DFT results

Zr2S3(0 1 0) slab (C2/m), 16.1 Å thin film by GGA-PBEsol → WF 4.19 eV
SnGa8(1 0 0) slab (I4/mmm), 8.7 Å thin film by GGA-PBEsol → avg. NN distance r_NN 2.715 Å, film thickness t from the outermost nuclear positions 7.067 Å, smallest interatomic separation 2.649 Å